Mg3Ir [P63/mmc] / PET-OMAD-S (machine-learned potential) / lowest optical phonon at the zone centre (negative if imaginary): -34.60 cm⁻¹
NiAl2 [I4/mmm], sheared by +2.25% between the [001] and [100] axes / PBEsol / lowest optical phonon at the zone centre (negative if imaginary): 194.5 cm⁻¹
ordered HgS0.5Se0.5 [P3m1], (0001) in-plane biaxial strain of -3%, no out-of-plane cell relaxation / Stillinger-Weber (force field) / lowest optical phonon at the zone centre (negative if imaginary): 49.64 cm⁻¹
molybdenum(IV) sulfide, 2D sheet, isotropic in-plane strain of +1.5% / PBE / lowest optical phonon at the zone centre (negative if imaginary): 271.9 cm⁻¹
AuCdPb8 [C222] / PET-OMat-S (machine-learned potential) / lowest optical phonon at the zone centre (negative if imaginary): 17.30 cm⁻¹
cubic argentous oxide [Pn-3m], +1.6% [110] uniaxial strain / PBE / lowest optical phonon at the zone centre (negative if imaginary): 44.50 cm⁻¹
ordered Sn0.75Ge0.25O2 [Cmmm] / MACE-MPA-0+D3(BJ) (machine-learned potential) / lowest optical phonon at the zone centre (negative if imaginary): 107.2 cm⁻¹
CuAu-ordered GaP0.5As0.5 [P-4m2] / PBE+rVV10L / lowest optical phonon at the zone centre (negative if imaginary): 85.11 cm⁻¹
zinc-blende AlP [F-43m], -1.6% biaxial strain in the (001) plane / r2SCAN / lowest optical phonon at the zone centre (negative if imaginary): 447.0 cm⁻¹
ZnO [F-43m], -1.5% biaxial strain in the (111) plane / LDA+U / lowest optical phonon at the zone centre (negative if imaginary): 436.0 cm⁻¹
In3GaSbP3 [R3m], -0.5% biaxial strain in the (0001) plane / r2SCAN / lowest optical phonon at the zone centre (negative if imaginary): 58.60 cm⁻¹
vacancy-ordered double perovskite Cs2TeCl6 [Fm-3m] / r2SCAN / lowest optical phonon at the zone centre (negative if imaginary): 46.45 cm⁻¹ / mean electronic relative permittivity: 3.120
Ti5NbN6 [P-3m1] / MACE-MPA-0 (machine-learned potential) / lowest optical phonon at the zone centre (negative if imaginary): 103.6 cm⁻¹
Y2Sc3InAs6 [Cm] / PET-OMat-S (machine-learned potential) / lowest optical phonon at the zone centre (negative if imaginary): 48.89 cm⁻¹
Sb2SeTe2, 2D sheet / PET-OMat-S (machine-learned potential) / lowest optical phonon at the zone centre (negative if imaginary): 46.95 cm⁻¹
ordered AlSe0.75S0.25 [P3m1] / PET-MAD-S 1.6+D3(BJ) (machine-learned potential) / lowest optical phonon at the zone centre (negative if imaginary): 21.62 cm⁻¹
HfMoN2 [P-6m2] / PET-OMat-S (machine-learned potential) / lowest optical phonon at the zone centre (negative if imaginary): 154.1 cm⁻¹
ordered Sn0.5Ge0.25Si0.25O2 [Pm] / SevenNet-l3i5 (machine-learned potential) / lowest optical phonon at the zone centre (negative if imaginary): 120.6 cm⁻¹
K2NiF4-type strontium orthotitanate / r2SCAN / lowest optical phonon at the zone centre (negative if imaginary): 117.5 cm⁻¹
AlB2-type vanadium diboride [P6/mmm], -0.8% [1-100] uniaxial strain / PBE / lowest optical phonon at the zone centre (negative if imaginary): 465.4 cm⁻¹
β′-NbRu, at 12 GPa / PBE / lowest optical phonon at the zone centre (negative if imaginary): 153.6 cm⁻¹
ordered Mg0.5Zn0.5O [P-4m2], +0.75% biaxial strain parallel to (001) / PBE / lowest optical phonon at the zone centre (negative if imaginary): 185.1 cm⁻¹ / mean electronic relative permittivity: 3.780
ordered PtPdGe0.5Si1.5 [Pm] / PET-OMAD-S (machine-learned potential) / lowest optical phonon at the zone centre (negative if imaginary): 59.81 cm⁻¹
Mg2PdAg [P4/mmm] / PET-OMat-S (machine-learned potential) / lowest optical phonon at the zone centre (negative if imaginary): 93.03 cm⁻¹